{"compound": "Mg₂ZrTiO₆", "space_group": "R3, No. 146", "system": "-1.2% biaxial strain in the (11-20) plane", "method": "r2SCAN meta-GGA", "remark": "doubtful", "hole mass (harmonic mean over directions) [m_e]": 2.688}
{"compound": "Cd₅S₄Se", "space_group": "R3m, No. 160", "system": "+0.5% biaxial strain in the (0001) plane", "method": "DFT (PBEsol)", "hole mass (harmonic mean over directions) [m_e]": 0.290, "energy relative to the unstrained cell [meV/atom]": 0.250, "mean in-plane stress, positive in tension [GPa]": 0.481}
{"compound": "MgCdZn2Te4", "space_group": "P3m1", "method": "DFT (PBEsol)", "hole mass (harmonic mean over directions) [m_e]": 0.249}
{"compound": "SbOBr", "space_group": "P4/nmm", "system": "+4.5% biaxial strain in the (001) plane, other dimensions held", "method": "OFR2", "hole mass (harmonic mean over directions) [m_e]": 0.949}
{"compound": "PtS₂Cl₆", "space_group": "P1̄, No. 2", "method": "r²SCAN+D3(BJ)", "remark": "doubtful", "hole mass (harmonic mean over directions) [m_e]": 1.739}
{"compound": "BaCF", "space_group": "C2/m, No. 12", "system": "+3% shear strain between [100] and [010]", "method": "mBJ", "remark": "doubtful", "hole mass (harmonic mean over directions) [m_e]": 6.979}
{"compound": "Hf₂TiSiO₈", "space_group": "P2/m, No. 10", "system": "at 9 GPa", "method": "DFT (PBEsol)", "hole mass (harmonic mean over directions) [m_e]": 1.808}
{"compound": "PbGe7SeTe7", "space_group": "Cm", "system": "-4.5% uniaxial strain along [100], other dimensions held", "method": "r2SCAN meta-GGA", "hole mass (harmonic mean over directions) [m_e]": 0.167, "energy relative to the unstrained cell [meV/atom]": 6.963, "uniaxial stress, positive in tension [GPa]": -1.772}
{"compound": "CdZn₇S₇Se", "space_group": "P3m1, No. 156", "method": "PBEsol+D3(BJ)", "hole mass (harmonic mean over directions) [m_e]": 0.436}
{"compound": "NaCdI₃", "space_group": "R3̄, No. 148", "system": "+2% biaxial strain in the (0001) plane, other dimensions held", "method": "GLLB-SC", "remark": "doubtful", "hole mass (harmonic mean over directions) [m_e]": 1.222}
{"compound": "Rb₄CuAu₃O₈", "space_group": "Cm, No. 8", "system": "at 1.5 GPa", "method": "DFT (PBEsol)", "remark": "doubtful", "hole mass (harmonic mean over directions) [m_e]": 2.179}
{"compound": "SnSi₅C₆", "space_group": "R3, No. 146", "system": "-1% uniaxial strain along [0001]", "method": "r2SCAN meta-GGA", "hole mass (harmonic mean over directions) [m_e]": 0.596, "energy relative to the unstrained cell [meV/atom]": 1.799, "uniaxial stress, positive in tension [GPa]": -5.082}
{"compound": "C₆H₄Br₂O₂S", "space_group": "Pc, No. 7", "method": "MS0", "remark": "doubtful", "hole mass (harmonic mean over directions) [m_e]": 5.524}
{"compound": "AuAlO₂", "space_group": "Pna2₁, No. 33", "method": "LAK", "hole mass (harmonic mean over directions) [m_e]": 1.864}
{"compound": "W₃MoSe₆Te₂", "space_group": "Pmm2, No. 25", "method": "optB88-vdW", "remark": "doubtful", "hole mass (harmonic mean over directions) [m_e]": 0.629}
{"compound": "K₃NaNb₄O₁₂", "space_group": "Im3̄m, No. 229", "method": "r²SCAN+rVV10", "remark": "doubtful", "hole mass (harmonic mean over directions) [m_e]": 1.481}
{"compound": "CdHfN₂", "space_group": "I4₁/amd, No. 141", "method": "r2SCAN meta-GGA", "hole mass (harmonic mean over directions) [m_e]": 0.592, "median energy of the optical transitions [eV]": 5.419}
{"compound": "Rb₂CaMgSb₂", "space_group": "P4̄m2, No. 115", "system": "on the lattice of Rb2CaMgBi2", "method": "LDA (VWN)", "remark": "doubtful", "hole mass (harmonic mean over directions) [m_e]": 0.845}
{"compound": "Sc₂TaNbN₄O₂", "space_group": "Pm, No. 6", "method": "r2SCAN meta-GGA", "hole mass (harmonic mean over directions) [m_e]": 1.138}
{"compound": "KTaO3", "space_group": "Pm-3m", "system": "+2% biaxial strain in the (110) plane, other dimensions held", "method": "DFT-LDA", "remark": "doubtful", "hole mass (harmonic mean over directions) [m_e]": 1.443}
{"compound": "Li2Ta2Se3S", "space_group": "P3m1", "method": "WC", "hole mass (harmonic mean over directions) [m_e]": 0.694}
{"compound": "monoclinic hafnia", "system": "+4.5% shear strain between [010] and [001]", "method": "LMBJ", "remark": "doubtful", "hole mass (harmonic mean over directions) [m_e]": 2.696}
{"compound": "C₉H₅N", "space_group": "P1̄, No. 2", "system": "-0.75% biaxial strain in the (001) plane", "method": "r²SCAN+rVV10", "hole mass (harmonic mean over directions) [m_e]": 3.513, "energy relative to the unstrained cell [meV/atom]": 0.085, "mean in-plane stress, positive in tension [GPa]": -0.177}
{"compound": "La₃Y₂LuO₉", "space_group": "P3m1, No. 156", "system": "-2.25% biaxial strain in the (10-10) plane", "method": "DFT (PBEsol)", "remark": "doubtful", "hole mass (harmonic mean over directions) [m_e]": 3.566}
{"compound": "CsAuBr2I", "space_group": "I4/mmm", "method": "r2SCAN meta-GGA", "hole mass (harmonic mean over directions) [m_e]": 0.268, "shear modulus (Hill average) [GPa]": 4.17, "Young's modulus (Hill average) [GPa]": 11.25, "elastic constant C11 [GPa]": 23.72, "elastic constant C12 [GPa]": 11.61, "elastic constant C13 [GPa]": 2.33}
{"compound": "SiC", "space_group": "P3m1", "method": "MGGAC", "hole mass (harmonic mean over directions) [m_e]": 0.566, "measured": "SiC (α, P63mc): hole mass = 1 m_e (weighted average)"}
{"compound": "Zn₂Ga₂N₂SO", "space_group": "Pm, No. 6", "method": "r2SCAN meta-GGA", "hole mass (harmonic mean over directions) [m_e]": 0.441}
{"compound": "BeZn₄Se₅", "space_group": "I4̄, No. 82", "method": "PBEsol+D3(BJ)", "hole mass (harmonic mean over directions) [m_e]": 0.275}
{"compound": "β-gallium(III) selenide", "space_group": "Cc, No. 9", "system": "+1.8% shear strain between [100] and [010]", "method": "DFT (PBEsol)", "hole mass (harmonic mean over directions) [m_e]": 0.280, "energy relative to the unstrained cell [meV/atom]": 0.617, "shear stress [GPa]": 0.449}
{"compound": "Ba₂SrPbTe₄", "space_group": "P2/m, No. 10", "method": "DFT (PBEsol)", "hole mass (harmonic mean over directions) [m_e]": 0.533, "shear modulus (Hill average) [GPa]": 19.30, "Young's modulus (Hill average) [GPa]": 49.05, "Poisson's ratio (Hill average)": 0.271, "longitudinal speed of sound in a polycrystal [km/s]": 3.239}
{"compound": "BiNbO₄ (bismuth niobate)", "space_group": "Cmc2₁, No. 36", "system": "-2% uniaxial strain along [010]", "method": "LAK", "hole mass (harmonic mean over directions) [m_e]": 1.526}
{"compound": "Rb₂CuRhF₆", "space_group": "Fm3̄m, No. 225", "method": "HSE06 hybrid DFT", "remark": "doubtful", "hole mass (harmonic mean over directions) [m_e]": 1.728}